MgZn2O3 in Cm by PBE -> formation energy -1.82 eV per atom
WC-type zirconium monotelluride by PET-OMAD-S (machine-learned potential) -> formation energy -0.99 eV per atom
Mo2SeTe3 in Pmn2_1, No. 31 by vdW-DF-cx (remark: doubtful: it includes the strain energy of another functional's geometry) -> formation energy -0.36 eV per atom
Sn2ZrGeSi2N8 in Pm, No. 6 by LDA (remark: doubtful: it includes the strain energy of another functional's geometry) -> formation energy -0.72 eV per atom
Pt3Rh in Pm-3m, No. 221 by PBEsol -> formation energy -0.01 eV per atom
CoFe2Mn in P3m1, No. 156 by PET-OMat-S (machine-learned potential) -> formation energy 0.04 eV per atom
NbMoSe4 in Pmmn by r2SCAN (remark: doubtful: it includes the strain energy of another functional's geometry) -> formation energy -0.83 eV per atom
Sn2TiHfS5Se3 in Pm, No. 6 by PET-OMAD-S (machine-learned potential) (remark: doubtful: it includes the strain energy of another functional's geometry) -> formation energy -0.84 eV per atom
In2SeS in Pmn21 by PET-OMat-S (machine-learned potential) -> formation energy -0.50 eV per atom
Ga2InPAs2 in I-4m2, No. 119 by PBE (remark: doubtful: it includes the strain energy of another functional's geometry) -> formation energy -0.30 eV per atom
HfWN2O2 in C2/m by BLYP (remark: doubtful: it includes the strain energy of another functional's geometry) -> formation energy -2.02 eV per atom
Nb3Ta3CN2 in P3, No. 143 by r2SCAN -> formation energy -0.95 eV per atom
Sn2GeSi in R3m by RPBE -> formation energy 0.08 eV per atom
Mo2SSe3 in C2/m, No. 12 by LDA -> formation energy -0.81 eV per atom
Zr8C3N5 in Cmm2, No. 35 by PBE -> formation energy -1.49 eV per atom
orthorhombic ditungsten carbide by PBEsol -> formation energy -0.09 eV per atom [expt.: W2C (hexagonal): formation enthalpy = -26.4 kJ/mol (298 K)]
IrTe2 (iridium ditelluride) in C2/m, No. 12 by PET-OMat-S (machine-learned potential) -> formation energy -0.28 eV per atom
MoWS2Te2 in Cm, No. 8 by r²SCAN+D3(BJ) -> formation energy -0.57 eV per atom
Na3LiSb2Nb2O12 in R3, No. 146 by PBE+rVV10L (remark: doubtful: it includes the strain energy of another functional's geometry) -> formation energy -2.12 eV per atom
InCr3O4Cl4 in Fmm2, sheet, 1 layer by rev-vdW-DF2 -> formation energy -1.62 eV per atom
wurtzite CdO in P63mc by SevenNet-0 (machine-learned potential) -> formation energy -1.03 eV per atom [expt.: CdO (monteponite, Fm-3m): formation enthalpy = -258.2 kJ/mol]
PtTiZr2Si4 in Pm, No. 6 by PET-OMat-S (machine-learned potential) -> formation energy -0.65 eV per atom
SnRbCsI6 in F-43m, No. 216 by PBEsol -> formation energy -1.12 eV per atom
Sc3Y2N5 in Immm, No. 71 by PBEsol -> formation energy -1.95 eV per atom